Computed values

LAK with a full core hole on r2SCAN geometries gives an O atom (neighbours In at 2.07 Å (which has 5 O), In at 2.07 Å (5 O), In at 2.08 Å (6 O)) in non-crystalline In–Ga–Zn oxide with [In]:[Ga]:[Zn] = 3:1:1 (defect-free, quenched sample 2, 1 eV broadening, energy scale calibrated to ZnO's measured peak) (remark: not checked against measurements; a learned potential made the glass) a X-ray absorption cross-section σ at O K-edge peak 1 of 2 of 1.08 Mb and a σ_abs at O K-edge peak 2 of 2 of 0.65 Mb. r2SCAN with a full core hole gives an O atom (neighbours Ga at 1.96 Å (which has 4 O), Zn at 2.01 Å (4 O), In at 2.05 Å (4 O); 1.81 Å from the defect) at an O vacancy (charge +2; the missing O was bonded to 3 In and 1 Ga; nearest metals Ga at 1.6 Å, In at 2.1 Å, In at 2.5 Å, In at 2.8 Å and In at 3.3 Å) in amorphous In-Ga-Zn oxide (In:Ga:Zn = 4:1:1) (1 eV broadening, energy scale calibrated to ZnO's measured peak) (remark: not checked against measurements; a learned potential made the glass) a X-ray absorption cross-section σ at O K-edge peak 1 of 4 of 1.07 Mb, a σ_abs at O K-edge peak 2 of 4 of 0.67 Mb, an O K-edge absorption cross section at the 3rd of 4 peaks of 0.47 Mb and an O K-edge NEXAFS peak height (absolute cross section, 4th of 4 peaks) of 0.54 Mb. r2SCAN with a full core hole predicts that an O atom (neighbours Ga at 1.83 Å (which has 4 O), Ga at 1.93 Å (4 O), Ga at 2.02 Å (5 O); 2.38 Å from the defect) at an O vacancy (charge 0; the missing O was bonded to 4 Ga; nearest metals Ga at 1.4 Å, Ga at 2.0 Å, Ga at 2.1 Å, Ga at 2.2 Å and Ga at 3.4 Å) in amorphous form of Ga2O3 (1 eV broadening, energy scale calibrated to ZnO's measured peak) (remark: not checked against measurements; a learned potential made the glass) has a X-ray absorption cross-section σ at O K-edge peak 1 of 2 of 1.22 Mb and a σ_abs at O K-edge peak 2 of 2 of 0.78 Mb. r2SCAN with a full core hole gives an O atom (neighbours In at 2.06 Å (which has 5 O), In at 2.15 Å (6 O), In at 2.17 Å (5 O)) in amorphous In2O3 (defect-free, quenched sample 4, 1 eV broadening, energy scale calibrated to ZnO's measured peak) (remark: not checked against measurements; a learned potential made the glass) a X-ray absorption cross-section σ at O K-edge peak 1 of 4 of 0.72 Mb, a σ_abs at O K-edge peak 2 of 4 of 0.80 Mb, an O K-edge absorption cross section at the 3rd of 4 peaks of 0.47 Mb and an O K-edge NEXAFS peak height (absolute cross section, 4th of 4 peaks) of 0.37 Mb. r2SCAN with half a core hole predicts that an O atom (neighbours Ga at 1.82 Å (which has 4 O), Zn at 1.98 Å (4 O), In at 2.10 Å (5 O)) in amorphous InGaZnO4 (defect-free, quenched sample 6, 1 eV broadening, energy scale calibrated to ZnO's measured peak) (remark: not checked against measurements; a learned potential made the glass) has a X-ray absorption cross-section σ at O K-edge peak 1 of 3 of 1.10 Mb, a σ_abs at O K-edge peak 2 of 3 of 1.13 Mb and an O K-edge absorption cross section at the 3rd of 3 peaks of 0.78 Mb. r2SCAN with half a core hole gives an O atom (neighbours Zn at 1.94 Å (which has 4 O), In at 2.16 Å (6 O), In at 2.20 Å (5 O)) in non-crystalline In–Ga–Zn oxide with [In]:[Ga]:[Zn] = 5:1:6 (defect-free, quenched sample 1, 1 eV broadening, energy scale calibrated to ZnO's measured peak) (remark: not checked against measurements; a learned potential made the glass) a X-ray absorption cross-section σ at O K-edge peak 1 of 4 of 1.12 Mb, a σ_abs at O K-edge peak 2 of 4 of 0.69 Mb, an O K-edge absorption cross section at the 3rd of 4 peaks of 0.79 Mb and an O K-edge NEXAFS peak height (absolute cross section, 4th of 4 peaks) of 0.56 Mb. LAK with a full core hole on r2SCAN geometries gives an O atom (neighbours Zn at 2.00 Å (which has 4 O), Zn at 2.05 Å (4 O), In at 2.06 Å (5 O), Zn at 2.11 Å (4 O)) in amorphous In-Ga-Zn oxide (In:Ga:Zn = 2:1:1) (defect-free, quenched sample 3, 1 eV broadening, energy scale calibrated to ZnO's measured peak) (remark: not checked against measurements; a learned potential made the glass) a cross-section at the top of the only O K-edge NEXAFS peak of 1.16 Mb. r2SCAN with half a core hole gives an O atom (neighbours Zn at 1.84 Å (which has 3 O), Zn at 2.01 Å (5 O), In at 2.18 Å (6 O), In at 2.22 Å (6 O); 3.13 Å from the defect) at an O vacancy (charge +2; the missing O was bonded to 1 Ga and 2 Zn; nearest metals Zn at 2.4 Å, Zn at 2.5 Å, Ga at 2.7 Å, In at 2.9 Å and Ga at 3.4 Å) in non-crystalline In–Ga–Zn oxide with [In]:[Ga]:[Zn] = 5:1:3 (1 eV broadening, energy scale calibrated to ZnO's measured peak) (remark: not checked against measurements; a learned potential made the glass) a X-ray absorption cross-section σ at O K-edge peak 1 of 3 of 0.78 Mb, a σ_abs at O K-edge peak 2 of 3 of 1.08 Mb and an O K-edge absorption cross section at the 3rd of 3 peaks of 0.90 Mb. LAK with a full core hole on r2SCAN geometries predicts that an O atom (neighbours Ga at 1.85 Å (which has 4 O), Zn at 1.92 Å (4 O), Zn at 1.93 Å (4 O)) in non-crystalline In–Ga–Zn oxide with [In]:[Ga]:[Zn] = 1:3:2 (defect-free, quenched sample 2, 1 eV broadening, energy scale calibrated to ZnO's measured peak) (remark: not checked against measurements; a learned potential made the glass) has a X-ray absorption cross-section σ at O K-edge peak 1 of 3 of 1.08 Mb, a σ_abs at O K-edge peak 2 of 3 of 0.49 Mb and an O K-edge absorption cross section at the 3rd of 3 peaks of 0.59 Mb. r2SCAN with a full core hole gives an O atom (neighbours Zn at 1.93 Å (which has 5 O), In at 2.10 Å (6 O), In at 2.16 Å (5 O), In at 2.21 Å (5 O)) in non-crystalline In–Ga–Zn oxide with [In]:[Ga]:[Zn] = 3:1:2 (defect-free, quenched sample 3, 1 eV broadening, energy scale calibrated to ZnO's measured peak) (remark: not checked against measurements; a learned potential made the glass) a X-ray absorption cross-section σ at O K-edge peak 1 of 4 of 0.98 Mb, a σ_abs at O K-edge peak 2 of 4 of 0.81 Mb, an O K-edge absorption cross section at the 3rd of 4 peaks of 0.62 Mb and an O K-edge NEXAFS peak height (absolute cross section, 4th of 4 peaks) of 0.49 Mb. r2SCAN with a full core hole predicts that an O atom (neighbours Ga at 1.84 Å (which has 4 O), Zn at 2.04 Å (4 O), Zn at 2.06 Å (4 O), In at 2.20 Å (6 O); 3.68 Å from the defect) at an O vacancy (charge +2; the missing O was bonded to 2 In, 1 Ga and 1 Zn; nearest metals In at 2.0 Å, Zn at 2.2 Å, Ga at 2.3 Å, In at 2.7 Å and Zn at 3.3 Å) in non-crystalline In–Ga–Zn oxide with [In]:[Ga]:[Zn] = 1:3:6 (1 eV broadening, energy scale calibrated to ZnO's measured peak) (remark: not checked against measurements; a learned potential made the glass; includes a lasting rearrangement of the glass) has a X-ray absorption cross-section σ at O K-edge peak 1 of 3 of 1.23 Mb, a σ_abs at O K-edge peak 2 of 3 of 1.00 Mb and an O K-edge absorption cross section at the 3rd of 3 peaks of 0.54 Mb. r2SCAN with a full core hole predicts that an O atom (neighbours Ga at 1.84 Å (which has 4 O), In at 2.08 Å (5 O), In at 2.10 Å (5 O)) in amorphous In-Ga oxide (In:Ga = 1:1) (defect-free, quenched sample 3, 1 eV broadening, energy scale calibrated to ZnO's measured peak) (remark: not checked against measurements; a learned potential made the glass) has a X-ray absorption cross-section σ at O K-edge peak 1 of 3 of 0.82 Mb, a σ_abs at O K-edge peak 2 of 3 of 0.94 Mb and an O K-edge absorption cross section at the 3rd of 3 peaks of 0.37 Mb. r2SCAN with half a core hole gives an O atom (neighbours Ga at 1.87 Å (which has 4 O), Zn at 1.99 Å (3 O), Zn at 2.14 Å (4 O), In at 2.17 Å (6 O)) in non-crystalline In–Ga–Zn oxide with [In]:[Ga]:[Zn] = 1:1:2 (defect-free, quenched sample 2, 1 eV broadening, energy scale calibrated to ZnO's measured peak) (remark: not checked against measurements; a learned potential made the glass) a X-ray absorption cross-section σ at O K-edge peak 1 of 2 of 1.04 Mb and a σ_abs at O K-edge peak 2 of 2 of 1.26 Mb. r2SCAN with half a core hole gives an O atom (neighbours Zn at 1.86 Å (which has 4 O), Zn at 1.94 Å (4 O), In at 2.06 Å (4 O)) in non-crystalline In–Ga–Zn oxide with [In]:[Ga]:[Zn] = 4:2:3 (defect-free, quenched sample 3, 1 eV broadening, energy scale calibrated to ZnO's measured peak) (remark: not checked against measurements; a learned potential made the glass) a X-ray absorption cross-section σ at O K-edge peak 1 of 3 of 0.76 Mb, a σ_abs at O K-edge peak 2 of 3 of 1.45 Mb and an O K-edge absorption cross section at the 3rd of 3 peaks of 0.54 Mb. LAK with a full core hole on r2SCAN geometries gives an O atom (of a hydroxyl; neighbours In at 2.16 Å (which has 6 O), In at 2.31 Å (6 O); H at 0.969 Å; 0.97 Å from the defect) at interstitial H (charge +1; as a hydroxyl; nearest metals In at 2.6 Å, In at 2.7 Å, Zn at 2.7 Å, Zn at 2.8 Å and Zn at 3.0 Å) in non-crystalline In–Ga–Zn oxide with [In]:[Ga]:[Zn] = 2:1:2 (1 eV broadening, energy scale calibrated to ZnO's measured peak) (remark: not checked against measurements; a learned potential made the glass) a X-ray absorption cross-section σ at O K-edge peak 1 of 3 of 1.45 Mb, a σ_abs at O K-edge peak 2 of 3 of 0.77 Mb and an O K-edge absorption cross section at the 3rd of 3 peaks of 0.61 Mb. r2SCAN with a full core hole gives an O atom (neighbours Ga at 1.79 Å (which has 4 O), In at 2.10 Å (5 O), In at 2.20 Å (6 O)) in amorphous In-Ga-Zn oxide (In:Ga:Zn = 1:2:1) (defect-free, quenched sample 1, 1 eV broadening, energy scale calibrated to ZnO's measured peak) (remark: not checked against measurements; a learned potential made the glass) a X-ray absorption cross-section σ at O K-edge peak 1 of 2 of 0.78 Mb and a σ_abs at O K-edge peak 2 of 2 of 0.74 Mb.